Computed values

- rhombohedral ordered ZnSe0.8S0.2(11-20) slab (space group R3m, #160): r²SCAN adsorption energy of whole H2 in r2SCAN -0.06 eV
- tetragonal TiAg2Tl2S4 (space group P4_2/mcm, #132): r²SCAN+rVV10 net magnetic moment 0.00 μB per atom
- orthorhombic AlCu6O8 (space group Immm, #71): r²SCAN (remark: the magnetic order is undecided) net magnetic moment 0.07 μB per atom
- tetragonal Cu2LuSi2 (space group I4/mmm, #139): r²SCAN net magnetic moment 0.00 μB per atom
- monoclinic Ca4LaO10B3(130) slab (space group Cm, #8): r²SCAN surface energy 1.02 J/m²
- tetragonal BiMgBaF (space group P4/nmm, #129), rubidium replacing barium: the study of a defect (r²SCAN+rVV10, against HSE06's band edges) defect's formation energy in mid-gap, under the growth that favours it 0.56 eV
- monoclinic HgMg2Se3 (space group Cc, #9), neutral missing selenium atom: HSE06 change of the net moment by a vacancy 0.00 μB
- monoclinic Ga2TeS2(110) slab (space group Cc, #9): r²SCAN+rVV10 surface energy 0.42 J/m²